Calculated properties

MACE-MPA-0+D3(BJ) (machine-learned potential) gives Zn4CdHgS6 [No. 6] a Hill shear modulus of 23.07 GPa, an aggregate Young's modulus Y (VRH) of 62.37 GPa, a frequency of the highest optical mode at Γ in the computed cell of 327.0 1/cm, a Cd5HgS6–Zn5HgS6 mixing energy (Pm endmembers as reference) of 6.999 meV atom⁻¹, a Poisson's ratio νH in the Hill approximation of 0.352 and a longitudinal sound velocity vl (polycrystalline) of 4.508 km s⁻¹.

PET-OMat-S (machine-learned potential) gives FePt2Ni [No. 47] a Hill shear modulus of 114.2 GPa, an aggregate Young's modulus Y (VRH) of 286.1 GPa, a Poisson's ratio νH in the Hill approximation of 0.252, a longitudinal sound velocity vl (polycrystalline) of 4.653 km s⁻¹, a speed of sound (shear waves, polycrystal) of 2.679 km s⁻¹ and an elastic-constant Debye temperature TD of 375.1 K.